* N₂H₄* decomposition to 2 NH₂* on the acetylacetonate-covered Ru(0001) surface (1.9 ligands/nm²), 1.59 nm² cell, acac: acetylacetonate: optB88-vdW//rev-vdW-DF2 (remark: not checked against measurements) surface reaction energy ΔE, each adsorbate in its own cell -1.06 eV
* elementary step CHC* + O* → C2* + OH* on Mo(111): rev-vdW-DF2 (remark: not checked against measurements) surface reaction energy ΔE, each adsorbate in its own cell 0.32 eV